Computed values

1. Sn$_3$SiGe$_4$ (P3m1, no. 156), uniaxial strain ε = +2% along [0001]: r2SCAN+rVV10 theoretical E$_{gap}$ 0.00 eV
2. InAl3N4 (P3m1): PET-MAD-S 1.6 (machine-learned potential) V/N 11.6 Å^3/atom
3. Ti$_6$AlSiC$_4$ (P$\bar{6}$m2, no. 187): SCAN (remark: doubtful: it includes the strain energy of another functional's geometry) formation energy per atom -0.93 eV atom⁻¹
4. Au$_4$NiIn$_2$Sn (Pmm2, no. 25): PBEsol V/N 19.0 Å^3/atom
5. MgCdZn$_2$Se$_4$ (Pm, no. 6): RPBE+D3 formation energy per atom -0.77 eV atom⁻¹
6. BiInBr$_6$, two-dimensional structure, in-plane ε$_{xx}$ = ε$_{yy}$ = +2.4%: LDA electron affinity 4.24 eV
7. SnGeBi$_4$Te$_8$, two-dimensional structure, uniaxially strained in-plane by +3%, normal to a shortest lattice vector, remaining dimensions unchanged: HSE06@PBE theoretical E$_{gap}$ 0.84 eV
8. Sr$_2$LaNbO$_6$ (P4/mmm, no. 123): MACE-MPA-0 (machine-learned potential) V/N 16.5 Å^3/atom